dhcp K in #194, (10$\bar{1}$0)-oriented surface, 4.1 Å slab by GGA-PBE → surface energy σ 0.11 J m-2 [observed: K (Im-3m): mean surface energy = 0.12 J/m²]
LiInO$_2$ in #166, (11$\bar{2}$0)-oriented surface, 9.5 Å slab by LDA → ionisation energy 5.81 eV
LaYO3, (010) film, about 8 Å thick (on the ordered crystal's own axes), with Lu for the outermost La by HSE06@PBE → ionisation energy 5.79 eV
TaW in Cmmm, neutral N interstitial, 32-atom cell by GGA-PBE → maximum host-atom displacement Δr$_{max}$ 0.326 Å